First-principles data

Task: estimate the DFT (PBEsol) result for rhombohedral ordered Cd₀.₅Zn₀.₅S (R3m).
Answer: mean atomic volume 21.9 Å³ per atom